Calculated properties

compound  case  functional  normal kinetic energy of the Mo atom at 14.66 fs [eV]  normal kinetic energy of the Mo atom at 27.67 fs [eV]  normal kinetic energy of the Mo atom at 45.41 fs [eV]  normal kinetic energy of the Mo atom at 65.81 fs [eV]  normal kinetic energy of the Mo atom at 85.69 fs [eV]  normal kinetic energy of the Mo atom at 115.42 fs [eV]
initially bare Mo(100), then modified (added S: 5.1 per nm²)  recoil ejection of Mo from the surface, kick along the outward normal to the Mo atom, which has 9 Mo-Mo and 2 Mo-S bonds to the surface and lies 1.06 Å below the highest atom, 0.79 nm² cell at 0 K, one trajectory after a recoil of 7.681 eV  r2SCAN molecular dynamics  6.54  5.16  3.95  2.89  2.09  1.28